{"compound": "c-BN", "system": "substitutional Be impurity at the B site paired with a vacant N site, charge -1, spin 1/2, about Cs symmetry, nucleus: B with 4 N at 1.56 to 1.57 Å, 2.5 Å from the atom with the most spin", "method": "PBEsol on HSE06 geometries", "isotropic ¹¹B hyperfine coupling a [MHz]": 11.2, "axial ¹¹B hyperfine coupling b (A∥ = a + 2b) [MHz]": 1.07, "quadrupole coupling eQVzz/h of ¹¹B [MHz]": -0.11, "net spin on the atom (in its Voronoi cell) [electrons]": 0.013}